- As2InK2Sr (Pmc21, orthorhombic): r2SCAN+rVV10 In–As nearest-neighbor distance 2.67 angstrom, Sr–As nearest-neighbor distance 3.22 angstrom, K–As nearest-neighbor distance 3.30 angstrom
- CsF5LaNa (C2/c, monoclinic): r2SCAN F 2p electron count per atom (filled states) 5.7, F 2p-band center vs. VBM (occupied states) -0.74 eV